Simulation summary

Calculations on AuAg2Sn3 (Fmm2) with GGA-PBE (remark: doubtful) yield a density of states within about 0.2 eV of the Fermi energy of 0.368 states/eV per atom.
Calculations on HfNiSi2 (Pmn21) (+1.5% biaxial strain in the (001) plane) with GGA-PBEsol yield a density of states within about 0.2 eV of the Fermi energy of 0.295 states/eV per atom, an elastic strain energy of 5.968 meV atom⁻¹ and a ⟨σ$_{∥}$⟩ (tension positive) of 4.472 GPa.